Task: estimate the DFT (r2SCAN) result for a (101̄0)-oriented surface of tristrontium diphosphide (Sr₃P₂) (#164) (film thickness 17.6 Å).
Answer: VBM depth below vacuum 3.3 eV

Q: What does HSE12 give for a slab model of the (110) surface of MnInI₃ (roughly 8 angstroms thick, using the ordered phase's crystallographic axes, outermost iodine atoms replaced by bromine)?
A: The VBM depth below vacuum is 6.5 eV.

Task: estimate the PBEsol+D3 result for a (100)-oriented surface of Al₄InN₅ (#82) (film thickness 14.2 Å).
Answer: VBM depth below vacuum 5.8 eV

Task: estimate the DFT-PBEsol result for a (112̄0)-oriented surface of lanthanum lutetium oxide (LaLuO₃) (#156) (film thickness 5.6 Å).
Answer: VBM depth below vacuum 4.0 eV